Calculated properties

| compound | system | functional | remark | vertical emission energy if radiative (hole capture at charge 0) [eV] | vertical photoionization energy (hole release from charge +1) [eV] |
|---|---|---|---|---|---|
| baddeleyite-type hafnium(IV) oxide | Nb_Hf center, total spin moment of 0 μB in the +1 charge state and 1 μB in the 0 charge state | DFT-r2SCAN | the host also self-traps holes; such energies were too low in their lab check | 2.30 | 3.98 |